* Ra2U2O7 (Imma): r2SCAN+U volume 18.0 Å^3/atom
* Pa2Pu3ZrN6 (C2/m): r²SCAN electronic density of states N(EF) with SO coupling 0.44 per eV per atom
* ZrIr2Zn (P4/mmm): r²SCAN absolute value of the nuclear quadrupole coupling constant of zinc 2.77 MHz, Zn NQR frequency ν_NQR (highest line) 0.832 MHz
* K2Ag2HfS4 (C222): r2SCAN+rVV10 computed minimum direct band gap with spin-orbit coupling 2.60 eV
* Y2TiFeSi2 (P-4m2): r²SCAN (remark: metallic, and in good metals electrons carry most of the heat) B/G ratio 1.67, longitudinal sound velocity vL 5.86 km s⁻¹, shear-wave speed cs 3.38 km s⁻¹, vm 3.75 km s⁻¹, T_Debye 416 K, κL,min 0.97 W/mK
* K2In2GeO6 (C2/m): r²SCAN conduction-band effective mass 0.36 mₑ
* W6MoCr (P4/mmm): r²SCAN elastic constant C11 496 GPa, elastic constant C12 226 GPa, elastic constant C13 191 GPa, elastic constant C33 534 GPa, elastic constant C44 134 GPa, elastic constant C66 172 GPa
* Sb16Se3 (R-3m): r2SCAN+rVV10 bulk modulus 41 GPa
* HgH (Fddd): HSE06 computed E_gap with SO coupling 0.00 eV
* C26H20Mn2N4O12P2 (P-1): r2SCAN+rVV10 magnetic moment 0.00 μB per atom
* MgSbH (P2/m): r²SCAN minimum magnesium–hydrogen bond distance d_min 1.90 Å, minimum magnesium–antimony bond distance d_min 2.96 Å
* MnFeNiSn (F-43m): r²SCAN d ln M/d ln V 0.74, hydrostatic bulk modulus 142 GPa
* Sr2Fe(CO3)F5 (P21/c): r2SCAN+U magnetic moment 0.00 μB per atom
* GaIrO4 (P21/c): r²SCAN shear modulus μ 109 GPa, Young modulus 283 GPa, Poisson's ratio (μ) 0.30, ρ_calc 8.72 g cm⁻³, hydrostatic bulk modulus 231 GPa, elastic anisotropy index Aᵁ 1.7
* LiMnBr4 (P2/m): r2SCAN+U+rVV10 EFG Vzz (Li) -0.02 ×10²¹ V/m², EFG Vzz (Mn) 1.35 ×10²¹ V/m², EFG asymmetry parameter η at the Mn site 0.28, absolute value of the nuclear quadrupole coupling constant of manganese 10.7 MHz, Mn NQR frequency ν_NQR (highest line) 3.17 MHz
* VW4Al (C2/m): r²SCAN absorptive part ε2 of the interband dielectric function averaged from 800 to 2500 nm 37